Simulation summary

reduced-density amorphous InGaZnO4 (ρ = 5.24 g cm⁻³), H atom (neighbours In at 1.87 Å (which has 4 O), In at 1.90 Å (4 O); nearest O at 2.68 and 2.70 Å) at an O vacancy holding one H (charge +1; as H on metal; the missing O was bonded to 2 In and 1 Ga; nearest metals In at 2.0 Å, Ga at 2.0 Å, In at 2.1 Å, Ga at 3.0 Å and In at 3.5 Å) by LAK on r2SCAN geometries (remark: such values missed their lab check, which had only other elements; a learned potential made the glass) -> ²H quadrupolar coupling constant (C_Q) 0.062 MHz, quadrupole asymmetry parameter η 0.28
the gas-phase ion-pair formation e⁻ + 4-MeOC6H4NH2 → C7H8NO⁺ (SMILES COc1ccc([NH])cc1) + H⁻ + e⁻, parent molecule: 4-methoxyaniline by ωB97M-V//ωB97X-D3(BJ) (remark: not checked against measurements) -> thermodynamic energy threshold E_thr at 0 K 9.99 eV
interstitial H atom near the interface of Al2O3 with GaN(0001), z = 5.1 Å into the GaN from interface 2, GaN N face (000-1) against Al2O3, coordination 1 N (q = +1) and 3 Ga (q = -1) by r2SCAN (remark: one site in one model; the same calculation in HSE06 missed its lab check) -> Hubbard U of the defect level, U_eff, with q = 0 as the middle charge state -1.68 eV
indium zinc oxide (amorphous, 1 In per 2 Zn), O atom (bonded to 2 In and 2 Zn; 3.84 Å from the defect) at interstitial H (charge +1; as a hydroxyl; nearest metals Zn at 2.3 Å, Zn at 2.4 Å, In at 2.4 Å, Zn at 2.4 Å and In at 2.8 Å) by r2SCAN (remark: such values missed their lab check; a learned potential made the glass) -> NQCC C_Q for ¹⁷O 1.29 MHz, quadrupole asymmetry parameter η 0.58